PET-OMAD-S+D3(BJ) (machine-learned potential) run on CdMg4S4Te (R3m), -2% (0001) biaxial strain finished: total energy per atom referenced to zero strain = 4.995 meV/atom, mean biaxial stress (tension positive) = -1.691 GPa
PET-MAD-S 1.6 (machine-learned potential) run on hexagonal antiperovskite NaBa3N, under +1.5% shear between [0001] and [1-100] finished: total energy per atom referenced to zero strain = 0.084 meV/atom, tangential stress = 0.048 GPa
PET-OMAD-S (machine-learned potential) run on SnGe2N4 (Imma), +1% (001) biaxial strain finished: total energy per atom referenced to zero strain = 2.280 meV/atom, mean biaxial stress (tension positive) = 3.361 GPa
DFT-PBEsol run on Li5SbO5 (C2/m), uniaxially strained by +3% along [001], zero transverse strain finished: total energy per atom referenced to zero strain = 4.914 meV/atom, tension-positive uniaxial stress = 5.746 GPa
SevenNet-0 (machine-learned potential) run on HfTaSe2Te2, 2D slab, +4% uniaxial strain along the shortest lattice vector, other dimensions fixed finished: total energy per atom referenced to zero strain = 5.887 meV/atom, uniaxial stress as force per unit width (positive for tension) = 1.149 N/m
PET-OMat-S (machine-learned potential) run on rutile FeF2 (P42/mnm), uniaxially strained by +2% along [100] finished: total energy per atom referenced to zero strain = 0.753 meV/atom, tension-positive uniaxial stress = 0.967 GPa
SevenNet-0 (machine-learned potential) run on WMo2Si6 (C222), +1.5% biaxial strain in (010), no Poisson relaxation finished: total energy per atom referenced to zero strain = 8.065 meV/atom, mean biaxial stress (tension positive) = 6.142 GPa
PET-OMAD-S (machine-learned potential) run on LiCuB2C2 (Imm2), uniaxially strained by +0.8% along [001] finished: total energy per atom referenced to zero strain = 0.627 meV/atom, tension-positive uniaxial stress = 3.191 GPa
DFT-PBEsol run on layered perovskite KLaTiO4, +1.6% (001) biaxial strain finished: total energy per atom referenced to zero strain = 3.498 meV/atom, mean biaxial stress (tension positive) = 2.627 GPa
MEAM (force field) run on MnFe2Ni3 (P4/mmm), -0.5% (001) biaxial strain finished: total energy per atom referenced to zero strain = 0.570 meV/atom, mean biaxial stress (tension positive) = -1.619 GPa
DFT-r2SCAN run on Ba3SrO4 (Pm-3m), under +1.5% shear between [110] and [001] finished: total energy per atom referenced to zero strain = 0.543 meV/atom, tangential stress = 0.569 GPa
DFT-PBEsol run on LiBr, 2D slab, under an in-plane biaxial strain of +3.2% finished: total energy per atom referenced to zero strain = 7.223 meV/atom, avg. in-plane σ2D (tension > 0) = 0.870 N/m
TPSS run on PbSnSeTe (R3m), -3.6% biaxial strain in (0001), no Poisson relaxation finished: total energy per atom referenced to zero strain = 28.29 meV/atom, mean biaxial stress (tension positive) = -4.259 GPa
DFT-PBE run on YPtSb (F-43m), +1% (001) biaxial strain finished: total energy per atom referenced to zero strain = 2.412 meV/atom, mean biaxial stress (tension positive) = 1.566 GPa
DFT-r2SCAN run on AgInBi (Imm2), uniaxially strained by -1% along [010] (remark: doubtful) finished: total energy per atom referenced to zero strain = 0.214 meV/atom
GFN1-xTB (tight binding) run on TiO2(B), -3% (001) biaxial strain finished: total energy per atom referenced to zero strain = 19.29 meV/atom, mean biaxial stress (tension positive) = -10.22 GPa
DFT-PBEsol run on Cd6Se5Te (Cm), +2.25% (010) biaxial strain finished: total energy per atom referenced to zero strain = 5.981 meV/atom, mean biaxial stress (tension positive) = 1.593 GPa
MEAM (force field) run on MnCoNi2 (Pmmm), uniaxially strained by -3.6% along [100] finished: total energy per atom referenced to zero strain = 11.02 meV/atom, tension-positive uniaxial stress = -9.162 GPa
EAM (force field) run on FeCo7 (Cmm2), uniaxially strained by -2% along [010] finished: total energy per atom referenced to zero strain = 4.076 meV/atom, tension-positive uniaxial stress = -5.843 GPa
PET-MAD-S 1.6 (machine-learned potential) run on HfCoIr2Si4 (Pm), -3% (001) biaxial strain finished: total energy per atom referenced to zero strain = 26.95 meV/atom, mean biaxial stress (tension positive) = -10.43 GPa
PBE+D3(BJ) run on Mo4S3Te5 (Pm), +1.5% (001) biaxial strain finished: total energy per atom referenced to zero strain = 5.218 meV/atom, mean biaxial stress (tension positive) = 2.666 GPa
SevenNet-l3i5 (machine-learned potential) run on TiNb2CN2 (P3m1), -2.4% uniaxial strain along [11-20] finished: total energy per atom referenced to zero strain = 5.618 meV/atom, tension-positive uniaxial stress = -7.094 GPa
MACE-MPA-0 (machine-learned potential) run on Mg2AsI (R3m), +3% uniaxial strain along [11-20], other dimensions held finished: total energy per atom referenced to zero strain = 5.587 meV/atom, tension-positive uniaxial stress = 1.797 GPa
WC run on PbBi2Se4, 2D slab, uniaxial strain εyy = +1%, y in-plane and ⊥ shortest lattice vector finished: total energy per atom referenced to zero strain = 0.554 meV/atom, uniaxial stress as force per unit width (positive for tension) = 0.801 N/m